First-principles data

LiCaBi (space group No. 62) | HSE | volume 26 Å^3/atom
YAsO3 (space group No. 62) | r²SCAN | volume 14 Å^3/atom
CaMnCr2O6 (space group No. 38) | r2SCAN+U | volume 12 Å^3/atom
PuFe4P12 (space group No. 204) | r²SCAN | volume 14 Å^3/atom
CoFe4AlO8 (space group No. 2) | r2SCAN+U | volume 10 Å^3/atom
LiErS2 (space group No. 164) | rev-vdW-DF2 | volume 20 Å^3/atom
MgCd2Tl (space group No. 139) | r²SCAN | volume 23 Å^3/atom
LaBC5 (space group No. 20) | r²SCAN | volume 12 Å^3/atom